Relaxed structures from a DFT study of Ar on Al's site at the 1/2⟨110⟩ 60° dislocation in Al (Fm-3m)

They can include metastable forms and reference structures, such as a clean host or a free molecule. Learned potentials proposed many of the starting structures, and made any amorphous part.

The defect in the dipole's cell (Al629Ar), relaxed in PBEsol with the first 423 atoms held:
630
Lattice="43.3893 0 -0.7098 1.2841 27.7781 0.7352 0 0 8.5178" pbc="T T T"
Al 20.826 1.059 -0.305
Al 42.283 10.453 -0.291
Al 39.009 12.646 -0.262
Al 22.583 3.271 -0.233
Al 24.313 5.518 -0.17
Al 40.767 8.048 -0.192
Al 37.442 10.248 -0.186
Al 37.671 3.33 -0.068
Al 29.294 5.449 -0.14
Al 34.268 5.519 -0.109
Al 39.254 5.678 -0.104
Al 26.018 7.792 -0.125
Al 30.944 7.769 -0.119
Al 21.109 7.94 -0.125
Al 35.867 7.873 -0.133
Al 27.684 10.086 -0.096
Al 32.569 10.109 -0.125
Al 22.811 10.21 -0.08
Al 41.154 1.187 -0.003
Al 42.734 3.523 -0.03
Al 24.48 12.485 -0.044
Al 2.209 8.272 0.344
Al 3.698 10.674 0.251
Al 0.896 5.864 0.652
Al 2.873 1.386 0.794
Al 4.491 3.717 0.83
Al 44.328 24.488 0.819
Al 8.019 1.49 0.991
Al 42.991 15.171 1.014
Al 18.273 1.177 1.109
Al 13.153 1.408 1.09
Al 9.747 3.768 1.118
Al 6.125 5.994 1.135
Al 41.42 12.756 1.096
Al 20.053 3.373 1.179
Al 14.944 3.61 1.175
Al 21.814 5.596 1.242
Al 43.195 8.152 1.166
Al 39.868 10.345 1.187
Al 26.805 5.466 1.262
Al 31.78 5.468 1.298
Al 36.758 5.592 1.316
Al 16.768 5.804 1.251
Al 41.759 5.77 1.322
Al 11.492 6.012 1.274
Al 28.48 7.762 1.299
Al 33.406 7.808 1.298
Al 23.559 7.853 1.292
Al 18.676 8.045 1.302
Al 38.322 7.954 1.264
Al 13.914 8.303 1.338
Al 25.244 10.131 1.331
Al 30.127 10.079 1.312
Al 35.008 10.167 1.269
Al 40.196 3.424 1.367
Al 9.278 8.399 1.398
Al 20.391 10.314 1.353
Al 15.6 10.571 1.396
Al 22.07 12.585 1.393
Al 17.28 12.84 1.433
Al 10.841 10.766 1.463
Al 12.485 13.056 1.479
Al 18.94 15.113 1.468
Al 14.131 15.335 1.505
Al 9.285 15.421 1.545
Al 20.624 17.385 1.509
Al 15.8 17.611 1.541
Al 2.543 26.828 1.519
Al 4.59 8.361 1.597
Al 6.091 10.733 1.584
Al 7.673 13.087 1.55
Al 4.438 15.35 1.617
Al 1.169 17.57 1.647
Al 6.042 17.709 1.586
Al 10.927 17.733 1.557
Al 2.744 19.945 1.594
Al 17.502 19.881 1.586
Al 12.593 20.028 1.586
Al 7.667 20.05 1.58
Al 19.306 22.127 1.638
Al 4.342 22.299 1.57
Al 14.298 22.302 1.631
Al 9.317 22.37 1.6
Al 5.97 24.639 1.578
Al 7.621 26.969 1.622
Al 2.851 12.971 1.67
Al 16.026 24.549 1.694
Al 10.992 24.67 1.651
Al 12.698 26.944 1.728
Al 1.298 10.569 1.763
Al 17.784 26.762 1.766
Al 1.9 3.621 2.147
Al 0.314 1.288 2.159
Al 3.465 5.945 2.217
Al 43.389 26.731 2.198
Al 5.437 1.463 2.298
Al 43.678 19.864 2.326
Al 7.12 3.751 2.441
Al 43.83 12.869 2.449
Al 20.826 1.059 2.534
Al 15.714 1.298 2.523
Al 10.59 1.477 2.476
Al 42.283 10.453 2.548
Al 22.583 3.271 2.606
Al 17.508 3.488 2.596
Al 12.357 3.721 2.583
Al 40.767 8.048 2.648
Al 39.009 12.646 2.577
Al 29.294 5.449 2.7
Al 24.312 5.518 2.669
Al 34.268 5.519 2.73
Al 19.304 5.694 2.663
Al 39.254 5.678 2.736
Al 14.176 5.92 2.684
Al 8.78 6.023 2.666
Al 26.018 7.792 2.714
Al 30.943 7.769 2.72
Al 21.109 7.94 2.714
Al 35.867 7.873 2.706
Al 16.274 8.166 2.736
Al 27.684 10.086 2.743
Al 32.569 10.109 2.714
Al 37.442 10.248 2.653
Al 41.154 1.187 2.837
Al 37.671 3.33 2.771
Al 42.734 3.523 2.809
Al 11.592 8.408 2.785
Al 22.811 10.21 2.76
Al 17.988 10.436 2.791
Al 13.221 10.698 2.846
Al 24.48 12.485 2.796
Al 19.672 12.708 2.832
Al 6.946 8.365 2.88
Al 8.466 10.761 2.934
Al 14.886 12.964 2.875
Al 10.078 13.096 2.929
Al 21.332 14.981 2.868
Al 16.541 15.235 2.907
Al 11.711 15.399 2.942
Al 18.22 17.507 2.947
Al 5.264 13.044 3.023
Al 6.861 15.402 2.995
Al 3.602 17.651 3.031
Al 8.484 17.739 2.988
Al 13.367 17.689 2.969
Al 19.935 19.776 2.998
Al 5.204 20.01 3.003
Al 15.051 19.967 3.008
Al 10.131 20.057 3.002
Al 1.852 22.226 2.984
Al 6.83 22.35 3.002
Al 11.806 22.353 3.037
Al 3.457 24.572 2.968
Al 8.481 24.676 3.034
Al 5.082 26.911 2.983
Al 3.698 10.674 3.091
Al 2.017 15.271 3.087
Al 16.796 22.224 3.058
Al 18.557 24.448 3.121
Al 13.506 24.626 3.097
Al 10.161 26.978 3.105
Al 2.209 8.272 3.184
Al 20.337 26.644 3.191
Al 15.237 26.868 3.173
Al 0.896 5.864 3.491
Al 2.873 1.386 3.633
Al 4.491 3.717 3.669
Al 44.328 24.488 3.658
Al 8.019 1.49 3.83
Al 18.273 1.177 3.948
Al 13.153 1.408 3.929
Al 41.42 12.756 3.935
Al 42.991 15.171 3.853
Al 20.053 3.373 4.018
Al 14.944 3.61 4.014
Al 9.747 3.768 3.958
Al 6.125 5.994 3.974
Al 43.195 8.152 4.005
Al 39.868 10.345 4.027
Al 26.805 5.466 4.102
Al 31.78 5.468 4.137
Al 21.814 5.596 4.082
Al 16.768 5.804 4.09
Al 11.492 6.012 4.114
Al 28.48 7.762 4.138
Al 33.406 7.808 4.137
Al 23.559 7.853 4.131
Al 18.676 8.045 4.142
Al 38.322 7.954 4.104
Al 35.008 10.167 4.108
Al 40.196 3.424 4.206
Al 36.758 5.592 4.155
Al 41.759 5.77 4.161
Al 13.914 8.303 4.177
Al 9.278 8.399 4.238
Al 25.244 10.131 4.17
Al 30.127 10.079 4.152
Al 20.391 10.314 4.192
Al 15.6 10.571 4.235
Al 22.07 12.585 4.233
Al 10.841 10.766 4.302
Al 17.28 12.84 4.272
Al 12.485 13.056 4.318
Al 18.94 15.113 4.308
Al 14.131 15.335 4.344
Al 20.624 17.385 4.349
Al 4.59 8.361 4.436
Al 6.091 10.733 4.423
Al 7.673 13.087 4.389
Al 9.285 15.421 4.384
Al 15.8 17.611 4.38
Al 6.042 17.709 4.425
Al 10.927 17.733 4.397
Al 2.744 19.945 4.433
Al 17.502 19.881 4.426
Al 12.593 20.028 4.425
Al 7.667 20.05 4.419
Al 4.342 22.299 4.409
Al 9.317 22.37 4.44
Al 5.97 24.639 4.417
Al 2.543 26.828 4.358
Al 2.851 12.971 4.509
Al 4.438 15.35 4.456
Al 1.169 17.57 4.487
Al 19.306 22.127 4.477
Al 14.298 22.302 4.47
Al 16.026 24.549 4.533
Al 10.992 24.67 4.49
Al 7.621 26.969 4.461
Al 1.298 10.569 4.602
Al 17.784 26.762 4.605
Al 12.698 26.944 4.567
Al 0.314 1.288 4.998
Al 1.9 3.621 4.986
Al 43.389 26.731 5.037
Al 5.437 1.463 5.137
Al 3.465 5.945 5.056
Al 43.678 19.864 5.165
Al 10.59 1.477 5.316
Al 7.12 3.751 5.281
Al 43.83 12.869 5.289
Al 20.826 1.059 5.374
Al 15.714 1.298 5.362
Al 22.583 3.271 5.445
Al 17.508 3.488 5.436
Al 12.357 3.721 5.422
Al 42.283 10.453 5.387
Al 39.009 12.646 5.417
Al 29.294 5.449 5.539
Al 24.312 5.518 5.508
Al 19.304 5.694 5.502
Al 14.176 5.92 5.523
Al 8.78 6.023 5.506
Al 35.867 7.873 5.545
Al 40.767 8.048 5.487
Al 37.442 10.248 5.493
Al 37.671 3.33 5.61
Al 42.734 3.523 5.648
Al 34.268 5.519 5.57
Al 39.254 5.678 5.575
Al 26.018 7.792 5.553
Al 30.944 7.769 5.56
Al 21.109 7.94 5.553
Al 16.274 8.166 5.576
Al 11.592 8.408 5.624
Al 27.684 10.086 5.582
Al 32.569 10.109 5.554
Al 22.811 10.21 5.599
Al 17.988 10.436 5.63
Al 24.48 12.485 5.635
Al 41.154 1.187 5.676
Al 6.946 8.365 5.72
Al 13.221 10.698 5.685
Al 19.672 12.708 5.671
Al 14.886 12.964 5.714
Al 21.332 14.981 5.707
Al 16.541 15.235 5.746
Al 8.466 10.761 5.773
Al 10.078 13.096 5.768
Al 6.861 15.402 5.835
Al 11.711 15.399 5.781
Al 18.22 17.507 5.787
Al 8.484 17.739 5.827
Al 13.367 17.689 5.809
Al 19.935 19.776 5.837
Al 5.204 20.01 5.842
Al 15.051 19.967 5.847
Al 10.131 20.057 5.841
Al 1.852 22.226 5.823
Al 6.83 22.35 5.841
Al 3.457 24.572 5.807
Al 5.082 26.911 5.823
Al 3.698 10.674 5.93
Al 5.264 13.044 5.863
Al 2.017 15.271 5.926
Al 3.602 17.651 5.871
Al 16.796 22.224 5.897
Al 11.806 22.353 5.877
Al 13.506 24.626 5.936
Al 8.481 24.676 5.873
Al 10.161 26.978 5.945
Al 2.209 8.272 6.023
Al 18.557 24.448 5.96
Al 20.337 26.644 6.031
Al 15.237 26.868 6.012
Al 0.896 5.864 6.33
Al 2.873 1.386 6.472
Al 4.491 3.717 6.508
Al 44.328 24.488 6.497
Al 8.019 1.49 6.669
Al 42.991 15.171 6.692
Al 18.273 1.177 6.787
Al 13.153 1.408 6.769
Al 9.747 3.768 6.797
Al 6.125 5.994 6.814
Al 43.195 8.152 6.845
Al 41.42 12.756 6.775
Al 20.053 3.373 6.858
Al 14.944 3.61 6.853
Al 26.805 5.466 6.941
Al 21.814 5.596 6.921
Al 16.768 5.804 6.929
Al 38.322 7.954 6.943
Al 35.008 10.167 6.948
Al 39.868 10.345 6.866
Al 40.196 3.424 7.046
Al 31.78 5.468 6.976
Al 36.758 5.592 6.995
Al 41.759 5.77 7
Al 11.493 6.012 6.953
Al 28.48 7.762 6.977
Al 33.406 7.808 6.976
Al 23.559 7.853 6.971
Al 18.676 8.045 6.981
Al 13.914 8.303 7.016
Al 25.244 10.131 7.01
Al 30.127 10.079 6.991
Al 20.391 10.314 7.032
Al 9.278 8.399 7.077
Al 15.6 10.571 7.074
Al 10.841 10.766 7.142
Al 22.07 12.585 7.072
Al 17.28 12.84 7.112
Al 18.94 15.113 7.147
Al 7.673 13.087 7.228
Al 12.485 13.056 7.157
Al 14.131 15.335 7.183
Al 9.285 15.421 7.223
Al 20.624 17.385 7.188
Al 15.8 17.611 7.219
Al 10.927 17.733 7.236
Al 4.342 22.299 7.248
Al 2.543 26.828 7.197
Al 4.59 8.361 7.275
Al 6.091 10.733 7.262
Al 2.851 12.971 7.348
Al 4.438 15.35 7.295
Al 1.169 17.57 7.326
Al 6.042 17.709 7.265
Al 2.744 19.945 7.273
Al 17.502 19.881 7.265
Al 12.593 20.028 7.264
Al 7.667 20.05 7.258
Al 19.306 22.127 7.316
Al 14.298 22.302 7.31
Al 9.317 22.37 7.279
Al 5.97 24.639 7.256
Al 10.992 24.67 7.33
Al 7.621 26.969 7.301
Al 1.298 10.569 7.442
Al 16.026 24.549 7.372
Al 17.784 26.762 7.445
Al 12.698 26.944 7.406
Al 0.314 1.288 7.838
Al 1.9 3.621 7.826
Al 3.465 5.945 7.895
Al 43.389 26.731 7.876
Al 5.437 1.463 7.977
Al 43.678 19.864 8.005
Al 7.12 3.751 8.12
Al 43.83 12.869 8.128
Al 15.714 1.298 8.202
Al 10.59 1.477 8.155
Al 17.508 3.488 8.275
Al 12.357 3.721 8.262
Al 19.304 5.694 8.341
Al 8.78 6.023 8.345
Al 14.176 5.92 8.362
Al 16.274 8.166 8.415
Al 11.592 8.408 8.464
Al 17.988 10.436 8.47
Al 13.221 10.698 8.524
Al 19.672 12.708 8.511
Al 21.332 14.981 8.546
Al 6.946 8.365 8.559
Al 8.466 10.761 8.613
Al 14.886 12.964 8.553
Al 10.078 13.096 8.607
Al 16.541 15.235 8.586
Al 11.711 15.399 8.621
Al 18.22 17.507 8.626
Al 13.367 17.689 8.648
Al 3.457 24.572 8.647
Al 5.264 13.044 8.702
Al 6.861 15.402 8.674
Al 3.602 17.651 8.71
Al 8.484 17.739 8.667
Al 19.935 19.776 8.677
Al 5.204 20.01 8.681
Al 15.051 19.967 8.687
Al 10.131 20.057 8.68
Al 1.852 22.226 8.663
Al 16.796 22.224 8.737
Al 6.83 22.35 8.681
Al 11.806 22.353 8.716
Al 8.481 24.676 8.713
Al 5.082 26.911 8.662
Al 2.017 15.271 8.766
Al 18.557 24.448 8.8
Al 13.506 24.626 8.776
Al 10.161 26.978 8.784
Al 20.337 26.644 8.87
Al 15.237 26.868 8.852
Al 25.908 0.874 -0.264
Al 27.614 3.154 -0.183
Al 34.186 12.445 -0.169
Al 30.986 0.882 -0.134
Al 32.641 3.187 -0.102
Al 29.319 12.374 -0.093
Al 36.077 1 -0.039
Al 28.881 24.031 0.3
Al 25.445 26.428 0.364
Al 30.551 26.408 0.491
Al 34.127 24.135 0.709
Al 35.745 26.44 0.72
Al 39.291 24.306 0.815
Al 40.854 26.637 0.768
Al 41.238 19.767 0.948
Al 37.782 21.957 0.911
Al 42.761 22.139 0.869
Al 39.722 17.366 1.043
Al 23.37 0.957 1.126
Al 38.181 14.949 1.131
Al 36.399 19.562 1.075
Al 28.431 0.864 1.215
Al 25.103 3.195 1.206
Al 36.601 12.543 1.208
Al 34.933 17.118 1.184
Ar 31.973 21.702 1.237
Al 33.554 0.939 1.348
Al 30.125 3.151 1.282
Al 35.158 3.258 1.342
Al 31.753 12.393 1.293
Al 33.371 14.706 1.251
Al 30.127 16.897 1.336
Al 31.733 19.012 1.283
Al 38.615 1.091 1.402
Al 26.891 12.408 1.353
Al 28.516 14.673 1.355
Al 23.726 14.863 1.421
Al 25.398 17.139 1.441
Al 27.083 19.416 1.474
Al 22.355 19.658 1.555
Al 28.955 21.651 1.561
Al 24.268 21.919 1.612
Al 26.212 24.121 1.693
Al 21.091 24.341 1.702
Al 28.014 26.327 1.832
Al 22.884 26.538 1.774
Al 31.482 24.342 1.967
Al 33.218 26.45 2.065
Al 36.739 24.214 2.221
Al 41.814 24.397 2.239
Al 38.307 26.542 2.172
Al 40.273 22.049 2.307
Al 42.137 17.471 2.404
Al 38.812 19.665 2.422
Al 35.263 21.854 2.359
Al 40.584 15.061 2.492
Al 37.326 17.252 2.527
Al 25.905 0.878 2.576
Al 35.774 14.837 2.615
Al 34.031 19.406 2.611
Al 30.989 0.878 2.717
Al 27.613 3.157 2.66
Al 32.641 3.189 2.737
Al 29.319 12.375 2.748
Al 34.185 12.446 2.676
Al 30.943 14.656 2.736
Al 32.557 16.922 2.711
Al 36.074 0.999 2.805
Al 26.122 14.763 2.813
Al 27.773 17.033 2.813
Al 29.423 19.312 2.807
Al 23.014 17.257 2.898
Al 24.733 19.535 2.941
Al 26.7 21.799 3.066
Al 21.788 22.019 3.051
Al 28.836 23.983 3.145
Al 23.629 24.236 3.117
Al 25.444 26.421 3.203
Al 30.557 26.388 3.396
Al 34.126 24.127 3.517
Al 35.75 26.45 3.561
Al 40.854 26.636 3.606
Al 37.778 21.957 3.746
Al 42.76 22.14 3.707
Al 39.284 24.303 3.653
Al 41.237 19.769 3.787
Al 39.725 17.366 3.883
Al 36.411 19.551 3.919
Al 23.368 0.961 3.964
Al 25.103 3.196 4.046
Al 36.603 12.543 4.048
Al 38.181 14.952 3.971
Al 34.933 17.135 4.029
Al 32.937 21.699 4.046
Al 28.434 0.86 4.062
Al 30.124 3.153 4.122
Al 31.756 12.388 4.139
Al 33.374 14.713 4.107
Al 31.692 19.326 4.123
Al 33.524 0.917 4.188
Al 38.617 1.092 4.241
Al 35.151 3.249 4.18
Al 26.895 12.414 4.194
Al 28.529 14.694 4.196
Al 30.152 16.983 4.184
Al 23.725 14.862 4.262
Al 25.395 17.134 4.28
Al 27.078 19.403 4.306
Al 29.953 21.715 4.301
Al 22.348 19.652 4.392
Al 24.277 21.913 4.475
Al 21.089 24.344 4.541
Al 26.209 24.111 4.553
Al 22.886 26.539 4.614
Al 28.005 26.33 4.666
Al 31.523 23.989 4.771
Al 33.165 26.356 4.897
Al 36.744 24.226 5.048
Al 38.318 26.546 5.012
Al 40.275 22.049 5.145
Al 41.812 24.396 5.078
Al 42.137 17.471 5.244
Al 40.584 15.061 5.331
Al 38.815 19.667 5.265
Al 35.376 21.851 5.259
Al 25.907 0.874 5.415
Al 37.325 17.255 5.368
Al 30.981 0.855 5.547
Al 27.61 3.161 5.497
Al 34.189 12.44 5.514
Al 35.782 14.84 5.453
Al 32.546 17.029 5.52
Al 34.03 19.43 5.456
Al 36.075 1 5.643
Al 32.637 3.182 5.576
Al 29.322 12.384 5.589
Al 30.947 14.686 5.572
Al 26.124 14.765 5.651
Al 27.777 17.037 5.654
Al 23.017 17.257 5.739
Al 29.373 19.393 5.654
Al 24.73 19.529 5.778
Al 27.099 21.807 5.837
Al 21.773 22.019 5.884
Al 28.858 24.019 5.961
Al 23.633 24.239 5.953
Al 25.437 26.433 6.042
Al 30.591 26.307 6.191
Al 34.173 24.133 6.381
Al 35.756 26.457 6.396
Al 40.856 26.636 6.447
Al 42.759 22.14 6.546
Al 39.29 24.307 6.495
Al 41.239 19.769 6.627
Al 37.809 21.958 6.606
Al 39.725 17.366 6.722
Al 32.769 21.807 6.713
Al 23.369 0.961 6.806
Al 38.182 14.951 6.812
Al 36.409 19.56 6.765
Al 28.434 0.86 6.876
Al 25.103 3.195 6.886
Al 36.602 12.542 6.887
Al 33.377 14.713 6.914
Al 34.935 17.138 6.859
Al 33.534 0.918 7.028
Al 30.124 3.149 6.957
Al 35.154 3.251 7.021
Al 26.896 12.414 7.031
Al 31.756 12.391 6.973
Al 28.531 14.697 7.033
Al 30.152 17.002 7.013
Al 31.68 19.347 6.986
Al 38.616 1.092 7.08
Al 23.725 14.862 7.1
Al 25.396 17.135 7.123
Al 27.074 19.404 7.151
Al 22.347 19.653 7.234
Al 29.831 21.77 7.197
Al 24.272 21.909 7.257
Al 26.217 24.125 7.363
Al 21.088 24.343 7.379
Al 28.015 26.331 7.501
Al 22.884 26.54 7.453
Al 31.501 24.109 7.626
Al 33.18 26.382 7.74
Al 36.741 24.216 7.897
Al 41.815 24.397 7.917
Al 38.31 26.542 7.855
Al 40.284 22.049 7.99
Al 42.136 17.473 8.083
Al 38.813 19.667 8.103
Al 35.258 21.874 8.062
Al 40.585 15.06 8.171
Al 37.326 17.253 8.207
Al 35.775 14.835 8.289
Al 32.566 16.93 8.319
Al 34.023 19.434 8.286
Al 30.943 14.664 8.398
Al 26.122 14.767 8.488
Al 27.776 17.042 8.493
Al 29.414 19.369 8.504
Al 23.015 17.256 8.579
Al 24.731 19.535 8.619
Al 26.684 21.783 8.625
Al 21.787 22.019 8.721
Al 23.629 24.236 8.788
